formula	symmetry	theory	remark	energy of mixing from ZrRh and ZrRu in the Cmcm structure [meV/atom]
Zr4RuRh3	Amm2, #38	r²SCAN+rVV10	doubtful: the cell and its end members may not have kept one structure	-29.44
Zr2RuRh	Amm2, #38	DFT (LDA)	doubtful: it includes the strain energy of another functional's geometry	-20.74